Calculated properties

CaSeO3 (calcium selenite) (P2_1/c, no. 14); DFT-r2SCAN; shear modulus G 36.4 GPa; elastic modulus 91.4 GPa; Poisson's coefficient ν 0.25; calculated density 3.91 g/cc; incompressibility K 58.6 GPa; AU 0.92
ScIr3B4 (P63/m); DFT-r2SCAN; shear modulus G 115 GPa; elastic modulus 304 GPa; Poisson's coefficient ν 0.32; calculated density 12.8 g/cc; incompressibility K 275 GPa; AU 0.12
La3MgAl2 (P-3m1, no. 164); DFT-r2SCAN; shear modulus G 27.6 GPa; elastic modulus 68.6 GPa; Poisson's coefficient ν 0.24; calculated density 4.75 g/cc; incompressibility K 44.1 GPa; AU 1.8
Pt2TiAl (Pmmn); DFT-r2SCAN; shear modulus G 40.4 GPa; elastic modulus 114 GPa; Poisson's coefficient ν 0.41; calculated density 12.9 g/cc; incompressibility K 209 GPa; AU 12
Ni3Ir2 (R-3m, no. 166); DFT-r2SCAN; shear modulus G 138 GPa; elastic modulus 352 GPa; Poisson's coefficient ν 0.28; calculated density 15 g/cc; incompressibility K 260 GPa; AU 0.47
KZn2(BO3)Cl2 (R32, no. 155); DFT-r2SCAN; shear modulus G 14.6 GPa; elastic modulus 38.3 GPa; Poisson's coefficient ν 0.31; calculated density 2.67 g/cc; incompressibility K 27.0 GPa; AU 3.8
TbCoGa5 (P4/mmm, no. 123); DFT-r2SCAN; shear modulus G 62.5 GPa; elastic modulus 155 GPa; Poisson's coefficient ν 0.24; calculated density 7.94 g/cc; incompressibility K 97.5 GPa; AU 0.07
MgCo6GaC2 (Fm-3m, no. 225); DFT-r2SCAN; shear modulus G 98.5 GPa; elastic modulus 255 GPa; Poisson's coefficient ν 0.29; calculated density 7.44 g/cc; incompressibility K 206 GPa; AU 0.14